Calculated properties

Gd substituting for Zr at the 180° domain wall on (100) in ferroelectric orthorhombic (Pca2_1) ZrO₂, with the tetragonal pattern kept and the polar layers in register, charge -1, defect at (0, 0, 0) of the non-polar parent's cell, one defect per 51 Å² of wall / PBEsol on r²SCAN+rVV10 geometries (remark: not checked against measurements; the fixed cell favours places midway through a step; uncorrected for its images' field, which can attract the wall) / binding energy between defect and domain wall, E_b > 0 for attraction 0.073 eV
La substituting for Hf at the 180° domain wall on (010) in ferroelectric orthorhombic (Pca2_1) HfO₂, with the tetragonal pattern reversed and the polar layers in register, which is locally Pbca, at -2% biaxial strain across the polar axis, charge -1, defect at (0, 0, 0) of the non-polar parent's cell, one defect per 52 Å² of wall / PBEsol on r²SCAN+rVV10 geometries (remark: not checked against measurements; uncorrected for its images' field, which can attract the wall) / binding energy between defect and domain wall, E_b > 0 for attraction 0.062 eV / absolute domain-to-domain energy difference of the defect 0.001 eV
Ce_Zn at the 180° (21-30) domain wall in wurtzite ZnO, an IDB* with a kink every 2½ cells, whose step moves those kinks, charge +2, one defect per 89 Å² of wall / PBEsol on r²SCAN+rVV10 geometries (remark: not checked against measurements; one structure has almost no gap; uncorrected for its images' field, which can attract the wall) / binding energy between defect and domain wall, E_b > 0 for attraction 0.270 eV / absolute domain-to-domain energy difference of the defect 0.001 eV
Mn_Al at the 180° (11-20) domain wall in wurtzite AlN, the armchair inversion boundary, charge -1, one defect per 107 Å² of wall / PBEsol on r²SCAN+rVV10 geometries (remark: not checked against measurements; uncorrected for its images' field, which can attract the wall) / binding energy between defect and domain wall, E_b > 0 for attraction 0.013 eV / absolute domain-to-domain energy difference of the defect 0.000 eV